First-principles data

With HSE06 (relaxed in HSE06), we obtain for F_O in a-Ga₂O₃ (O site, first coordination shell in the undefected structure: 3 Ga at 1.82, 1.87, 2.16 Å) (remark: a learned potential made the glass; not checked against measurements; one site in one model) a Fermi level, counted upwards from the conduction band minimum, at which the ion takes two electrons and parts into a neutral O vacancy and a distant ion (charge +1) of -0.13 eV. With r2SCAN+rVV10, we obtain for NaCl-type Al₀.₇₅Sc₀.₂₅N with 2.08% Mg and 2.08% Zr substitution on the cation sublattice (unstressed, disorder represented by a single Al₃₄Sc₁₂ZrMgN₄₈ quasirandom cell) an Al effective coordination number of 5.9, an average length of bonds to Al of 2.062 Å, a Sc effective coordination number of 5.9, an average length of bonds to Sc of 2.156 Å, a Mg effective coordination number of 5.8 and an average length of bonds to Mg of 2.141 Å. With ωB97M-V/C-PCM//B3LYP-D4, we obtain for the reaction SiH₃(CH₃) + H₂O → SiH₂(OH)(CH₃) + H₂ in aqueous solution (un-ionized molecules at 1 M in pure water, without explicit solvation) (remark: checked against only a few measurements) a reaction free energy at 25 °C of -73.0 kJ mol⁻¹. Calculations on a Ga atom (with a share of the trapped electrons; neighbours O at 1.86, 1.92 and 1.96 Å; nearest metal Zn at 2.44 Å; 3.38 Å from the defect) at interstitial H (charge -1; as a hydroxyl; nearest metals Zn at 2.2 Å, Zn at 2.3 Å, Ga at 2.4 Å, Ga at 2.5 Å and Zn at 2.6 Å) in amorphous Ga-Zn oxide (Ga:Zn = 1:1) with r2SCAN meta-GGA (remark: such values missed their lab check; a learned potential made the glass; metals trap two of the electrons; includes a lasting rearrangement of the glass) yield a C_Q (e²qQ/h) of ⁷¹Ga of -26.6 MHz and a quadrupolar asymmetry of 0.21.